{"compound": "Fe7Si", "space_group": "I4/mmm", "system": "(100) surface, 7.9 Å film", "method": "r2SCAN", "electronic DOS in a window of about ±0.2 eV centered on the Fermi energy [states/eV per atom]": 0.625, "DOS spin polarization near E_F [%]": -43.75, "maximum site-projected spin moment [μ_B]": 2.798}
{"compound": "Co3PtPd2", "space_group": "C2/m", "method": "PBEsol", "total magnetic moment per atom [μ_B/atom]": 1.1}